First-principles data

Compound & Symmetry & System & Theory & Result \\
\hline
tetragonal HfWO$_4$ & I4$_1$md & (110) facet, 7.2 Å thin film & WC & ionization potential (IP) 4.09 eV \\
MoSi2-type Ti$_2$Pd & I4/mmm & $\mathrm{Fe_{Pd}}$ center, 1/9 substitution & HSE & average DOS within approximately ±0.4 eV of the Fermi level 0.520 states/eV per atom \\